Computed values

According to GLLB-SC, LiAgNb₂O₆ [R3, #146] has an electron effective mass m* of 2.04 m₀.
At the DFT-PBEsol level, a neutral F interstitial in Hf3TiO8 [I-42m] (24-atom cell) shows a total spin moment per cell of 1 μB and a maximum site-projected spin moment of 0.415 μB.